| crystal | space group | system | method | remark | result |
|---|---|---|---|---|---|
| MnPtCu$_{2}$ intermetallic | #139 | - | PBEsol | - | volume 13 Å^3/atom |
| HfTa$_{3}$C$_{3}$ (hafnium tantalum carbide) | #160 | W$_{\mathrm{Ta}}$ defect (site 3 of 3), substituted fraction x = 1/12 | BLYP | doubtful: it includes the strain energy of another functional's geometry | substitutional energy 0.6 eV |
| C15 NbCr$_{2}$ | - | Pd$_{\mathrm{Cr}}$ defect, substituted fraction x = 1/16 | r²SCAN | - | substitutional energy 0.2 eV |
| MgTiZn$_{2}$ intermetallic | #123 | Ti$_{\mathrm{Zn}}^{0}$ defect, 32-atom supercell | TM | - | density of states within about 0.4 eV of the Fermi energy 0.671 states/eV per atom |
| Sc$_{6}$InGaN$_{8}$ (scandium indium gallium nitride) | #5 | - | PET-MAD-S 1.6 (machine-learned potential) | - | arithmetic mean of the Voigt and Reuss shear moduli 132.3 GPa; isotropic Young's modulus in the Voigt–Reuss–Hill (VRH) scheme 324.5 GPa; max. Γ phonon freq. (computed cell) 646.9 cm-1; excess enthalpy over a mechanical mixture of C2/c Sc$_{3}$InN$_{4}$ and C2/c Sc$_{3}$GaN$_{4}$ 7.296 meV/atom; VRH Poisson's ratio 0.226; longitudinal acoustic velocity (polycrystalline average) 8.470 km/s |
| BaCaCuO3 | C2/m | (100) surface, 18.6 Å film | r²SCAN | - | E$_{surf}$ 0.6 J m-2 |
| TaFeB4 | P6/mmm | - | r²SCAN | - | density of states within about 0.4 eV of the Fermi energy 0.339 states/eV per atom |
| Pd$_{2}$InF$_{8}$ (palladium indium fluoride) | #12 | H$_{\mathrm{i}}^{0}$ defect, 33-atom supercell | HSE06 | doubtful: the average over energy may be far from the value at the Fermi level itself, and can even change the other way | density of states within about 0.4 eV of the Fermi energy 0.109 states/eV per atom |
| BaLa$_{3}$ intermetallic | #166 | - | PBEsol | - | density of states within about 0.2 eV of the Fermi energy 1.580 states/eV per atom; average electron speed at the Fermi level 2.855 10⁵ m/s; arithmetic mean of the Voigt and Reuss shear moduli 13.91 GPa; isotropic Young's modulus in the Voigt–Reuss–Hill (VRH) scheme 34.04 GPa; elastic tensor component C$_{11}$ 45.19 GPa; elastic tensor component C$_{12}$ 11.55 GPa |
| TiPt9Pd2 | P4/mmm | In substituting for Pd, 1 in 4 | HSE06 | - | density of states within about 0.4 eV of the Fermi energy 0.741 states/eV per atom |
| Co$_{2}$PdPtNi$_{5}$ intermetallic | #8 | - | SevenNet-0 (machine-learned potential) | - | arithmetic mean of the Voigt and Reuss shear moduli 65.46 GPa; isotropic Young's modulus in the Voigt–Reuss–Hill (VRH) scheme 179.8 GPa; max. Γ phonon freq. (computed cell) 263.8 cm-1; excess enthalpy over a mechanical mixture of C2/m Co$_{2}$Pt$_{2}$Ni$_{5}$ and C2/m Co$_{2}$Pd$_{2}$Ni$_{5}$ -5.254 meV/atom; VRH Poisson's ratio 0.374; longitudinal acoustic velocity (polycrystalline average) 5.432 km/s |
| MgMo$_{2}$Si$_{2}$ (magnesium molybdenum silicide) | #127 | (100)-oriented surface, film thickness 6.6 Å | TM | - | vacuum work function 4.3 eV |
| CrMnRuSb (chromium manganese ruthenium antimonide) | #216 | (110)-oriented surface, film thickness 8.6 Å | r²SCAN | doubtful | vacuum work function 4.2 eV |
| HgGaAlS$_{3}$Se | #1 | - | HSE06 | - | calculated largest energy gap near the Fermi level 2.583 eV; calculated E$_{LUMO}$ − E$_{HOMO}$ 2.583 eV |
| VAu3 | P4/nmm | (101) surface, 9.1 Å film | r²SCAN | - | mean nearest-neighbor separation 2.636 angstrom; z$_{max}$ − z$_{min}$ of the slab's atomic positions 8.891 angstrom; minimum interatomic distance 2.208 angstrom |
| LaCuGa intermetallic | #189 | - | PET-OMAD-S (machine-learned potential) | - | incompressibility 75 GPa |